DFT results

Task: estimate the vdW-DF-cx result for Ta3W2Fe intermetallic (P4/mmm, #123).
Answer: density of states within about 0.4 eV of the Fermi energy 0.683 states/eV per atom, spin polarisation of the electronic states near the Fermi level 16.19 % and highest spin moment of any atom 0.904 μ_B

Q: What does DFT (PBEsol) give for the (101) surface plane of Ca3La4 intermetallic (I4/mmm, #139) (d_slab = 3.7 Å) (remark: doubtful: the cells may differ in a second way, such as a distortion that only some of them made, so their differences needn't come from the stated change)?
A: The surface formation energy is 0.7 J/m^2.

Q: What does r2SCAN+rVV10 give for Co replacing Ru (Co(Ru)) (8-fold site) in Y3NbRu4 intermetallic (P4/mmm, #123) (substituted fraction x = 1/16)?
A: The substitutional energy is 0.6 eV.

Task: estimate the hybrid DFT (HSE06) result for the (100) surface plane of CdZn2STe2 (I-4m2, #119) (d_slab = 4.2 Å).
Answer: mean nearest-neighbour (NN) spacing 2.462 Å, separation of the film's two opposite outermost atomic planes 3.878 Å and minimum distance between any two atoms 2.246 Å